First-principles data

Compound  Symmetry  System  Method  Calculated band gap [eV]
Pd3Cu3Sn2  No. 47  -  HISS  0.00
LuSc2CuO6  P-1  -  HSE  2.02
ordered CdSnS1.5Te0.5  No. 99  -  r²SCAN  0.00
Pt2PdSn6(10-10)  No. 164  15.7 Å film  GGA-PBEsol  0.00
ordered Hf0.25Zr0.25Ti0.5SSe  No. 12  -  vdW-DF-cx  0.00
Sc2S2Se(100)  No. 71  3.7 Å film  HSE12s  2.44
Lu2S2Te(010)  No. 71  13.1 Å film  SG4  1.85
MgNi2Al  Fm-3m  (110) surface, 8.3 Å film  HISS  0.00
Rb2NaZrOF5(100)  No. 107  9.2 Å film  GGA-PBEsol  4.44
RbNa5As2  P3m1  -  r²SCAN  0.28
Fe4CoGa(110)  No. 123  8.1 Å film  HSE12s  0.00
Cu2AgTaSSe3  Cm  -  DD-r2SCANH  2.75
Hf2Zr2C3(001)  No. 2  11.2 Å film  r2SCAN+SOC  0.00
ordered AgCd2In0.5Ga0.5Se4  No. 38  -  MN15-L  0.94
Cs2RbScF6  -  (110) film, about 13 Å thick (on the ordered crystal's own axes)  HSE  7.36
FeCoPt4Ni4(110)  No. 99  7.5 Å film  r²SCAN  0.00